Computed values

Within r2SCAN+rVV10, lead carbodiimide (PbCN$_2$) in Pnma is found to have a valence-band density-of-states effective mass of 4.8 mₑ, a valence band effective density of states N$_v$ at room temperature of 2.6e+20 cm^-3 and an energy offset between the first and second valence bands of 0.00 eV.
Within r2SCAN+rVV10, C$_4$H$_{12}$CuN$_{10}$O$_2$ in P2$_1$/c is found to have a valence-band density-of-states effective mass of 6.5 mₑ, a valence band effective density of states N$_v$ at room temperature of 4.1e+20 cm^-3, an energy separation to the next valence band of the same spin of 0.00 eV and an absolute energy difference between the majority- and minority-spin VBMs of 0.27 eV.